- reaction Ir(MeCp)(chd)* + H* → Ir(chd)* + MeCpH* on Ir(100), MeCpH: 1-methylcyclopentadiene, chd: 1,3-cyclohexadiene: rev-vdW-DF2 (remark: this method puts whole depositions too far uphill; an adsorbate's ring lies on the surface, and has nearly left its metal) energy change of the surface reaction, each species adsorbed on its own -0.40 eV